ClMoO4Tb (C2/m) by DFT (r2SCAN) => phonon contribution to the Helmholtz free energy (T = 50 K) 61 meV per atom, phonon contribution to the Helmholtz free energy (T = 100 K) 59 meV per atom, phonon contribution to the Helmholtz free energy (T = 200 K) 45 meV per atom, phonon contribution to the Helmholtz free energy (T = 298 K) 23 meV per atom, phonon contribution to the Helmholtz free energy (T = 600 K) -81 meV per atom, phonon contribution to the Helmholtz free energy (T = 1000 K) -275 meV per atom
Cu3OTi3 (Fd-3m) by DFT (r2SCAN) => phonon contribution to the Helmholtz free energy (T = 50 K) 43 meV per atom, phonon contribution to the Helmholtz free energy (T = 100 K) 41 meV per atom, phonon contribution to the Helmholtz free energy (T = 200 K) 28 meV per atom, phonon contribution to the Helmholtz free energy (T = 298 K) 5 meV per atom, phonon contribution to the Helmholtz free energy (T = 600 K) -106 meV per atom, phonon contribution to the Helmholtz free energy (T = 1000 K) -311 meV per atom